GaNi5Ir2(110) [Fmmm, #69], 6.3 Å thick by r2SCAN (remark: doubtful) -> electron work function 5.04 eV